N on O's site near the interface of amorphous HfO2 on amorphous InGa3Zn2O8, 1.1 Å into the amorphous HfO2 from interface 1, at a site bonded to 3 Hf
functional: HSE
remark: one site in one model; this method missed its lab check
isotropic N-14 hyperfine coupling of the atom with the most spin (charge state +2): 28.9 MHz

Ga vacancy near the SiO₂/GaN(11̄00) interface, d = 4.3 Å from interface 2 into GaN, NN: 4 N
functional: HSE
remark: one site in one model; this method missed its lab check
isotropic N-14 hyperfine coupling of the atom with the most spin (charge state -1): 18.6 MHz

an O vacancy with 2 N in place of 2 O beside it near the interface of amorphous HfO2 on amorphous SiO2, 1.2 Å into the amorphous HfO2 from interface 1
functional: HSE
remark: one site in one model; involves a charge at which two N have bonded as N2 or its anion; the defect moves or rebonds away from this site; this method missed its lab check
isotropic N-14 hyperfine coupling of the atom with the most spin (charge state +3): 26.5 MHz

O vacancy with added NH near the interface of HfO2/SiO2 on Si(001) (model 2), 0.0 Å inside the Si from interface 1, where its top (001) surface meets SiO₂
functional: HSE
remark: one site in one model; the passivant doesn't stay bonded at the defect; this method missed its lab check
isotropic N-14 hyperfine coupling of the atom with the most spin (charge state +1): 7.0 MHz